DFT results

Q: What does rSCAN give for orthorhombic ordered AlP0.25As0.75 (space group #38)?
A: The average electron effective mass is 0.31 m0.

Q: What does DFT (PBEsol) give for tetragonal Rb2LiAuH6 (space group #139)?
A: The average electron effective mass is 0.85 m0.

Q: What does HSE06 hybrid DFT give for monoclinic Cd2SnS3 (space group #12) (C2/m order)?
A: The average electron effective mass is 0.24 m0.

Q: What does HSE06 hybrid DFT give for rhombohedral Na2AgTlF6 (space group #146) (-1% biaxial strain in the (11-20) plane)?
A: The average electron effective mass is 0.60 m0.

Q: What does WC give for an atomically thin sheet of SnMgSSe (+1.5% biaxial strain in its plane)?
A: The average electron effective mass is 0.22 m0.

Task: estimate the revTPSS result for monoclinic BeAs2 (space group #15) (at 12 GPa) (remark: doubtful).
Answer: average electron effective mass 0.36 m0

Q: What does r2SCAN meta-GGA give for monoclinic Y2Si2O7 (space group #11) (+1% biaxial strain in the (001) plane)?
A: The average electron effective mass is 0.49 m0.

Task: estimate the LAK result for trigonal ZrSnPtS6 (space group #156).
Answer: average electron effective mass 0.66 m0